DFT results

formula & space group & case & method & remark & result \\
\hline
Ni2GeO4 & Fd-3m & Rh substituting for Ni, 1 in 8 & vdW-DF & - & net spin moment of the cell 13 μB; largest spin moment on one atom 1.565 μB \\
trigonal InAl2As2Sb & P3m1, No. 156 & selenium on the arsenic site (site 3 of 4), on 1 of 12 sublattice sites & PET-OMat-S+D3(BJ) (machine-learned potential) & - & substitution energy 0.21 eV \\
triclinic CdAl2S3Se & P1, No. 1 & - & BLYP & - & calculated widest gap near the Fermi level 2.533 eV; calculated gap between filled and empty levels 2.533 eV \\
tetragonal TaPt intermetallic & P4/nmm, No. 129 & (1 1 0) slab, d_slab = 11.8 Å & HSE12s & - & density of states within about 0.2 eV of the Fermi level 0.501 states/eV per atom \\
tetragonal IrPd3 intermetallic & I4/mmm, No. 139 & neutral interstitial oxygen, 32-atom simulation cell & r2SCAN & - & density of states within about 0.4 eV of the Fermi level 1.284 states/eV per atom \\
tetragonal LiYB4H16 & P-42m, No. 111 & neutral hydrogen self-interstitial, relative to the pure elements, supercell of 44 atoms & r2SCAN+D3(BJ) & - & formation energy 2.32 eV \\
Ru10SiGe & C2/m & - & PET-MAD-S 1.6 (machine-learned potential) & - & volume 13.6 Å³/atom \\
Bi4Sb2SeTe8 & - & neutral vacancy on the bismuth sublattice (next to 2 Se and 4 Te) in a sheet, relative to the pure elements, supercell of 30 atoms & r2SCAN+D3(BJ)-ATM & doubtful: it includes the strain energy of another functional's geometry & formation energy 2.07 eV \\